Calculated properties

Formula & Space group & Method & Lowest optical-branch frequency at the BZ center (negative for an imaginary mode) [cm⁻¹] \\
\hline
HfTiSbP & P63mc & DFT-PBE & 78.18 \\
InGa2Al2Sb5 (indium gallium aluminum antimonide) & R3m, #160 & DFT-PBEsol & 27.23 \\
Ga2In3As3Sb2 & R3m, #160 & DFT-PBE & 27.86 \\
Ga2AsBi & P3m1, #156 & DFT-PBE & 33.67 \\
MnCuInAl & P4mm & SevenNet-0 (machine-learned potential) & 79.88 \\
Hg2ZnSTe2 & Imm2 & SevenNet-0 (machine-learned potential) & 11.22 \\
CuGaS2 (copper gallium sulfide) & Pmn21, #31 & PET-MAD-S 1.6 (machine-learned potential) & 61.84 \\
intermetallic RuRhCo2 & P4/mmm, #123 & MACE-MPA-0 (machine-learned potential) & 115.0 \\
Mn2STe & R3m & PET-OMat-S (machine-learned potential) & 31.47 \\
YScInN3 (yttrium scandium indium nitride) & I4mm, #107 & DFT-PBE & 96.15 \\
intermetallic VPtNi & Imm2, #44 & PET-OMat-S (machine-learned potential) & 140.2 \\
intermetallic MnFe2Ni & P4/mmm, #123 & MEAM (force field) & 126.8 \\
SnHfS2Se2 & Pm, #6 & DFT (LDA) & 50.93 \\
W3MoSi8 & Immm & PET-MAD-S 1.6 (machine-learned potential) & 167.7 \\
CdSnSb2 (cadmium tin antimonide) & R3m, #160 & PET-OMAD-S (machine-learned potential) & 31.52 \\
WMoSi4 (tungsten molybdenum silicide) & Cmmm, #65 & MACE-MPA-0 (machine-learned potential) & 144.3 \\
intermetallic TaWMo3 & Cm, #8 & EAM (force field) & 105.7 \\
intermetallic AgAl5 & C2/m, #12 & EAM (force field) & 78.23 \\
HfZrCN & P4/mmm & DFT-PBE & 181.4 \\
intermetallic Ag2CuSn & P21/m, #11 & PET-OMAD-S (machine-learned potential) & 67.83 \\
CdInAlO4 (cadmium indium aluminum oxide) & R3m, #160 & MACE-MPA-0 (machine-learned potential) & 71.96 \\
HgPb3SeTe3 & Amm2, #38 & MACE-MPA-0 (machine-learned potential) & 23.13 \\
HfZr5Au2Ag & Fmm2 & SevenNet-0 (machine-learned potential) & 42.45 \\
intermetallic Fe2Ni3 & R-3m, #166 & EAM (force field) & 112.7 \\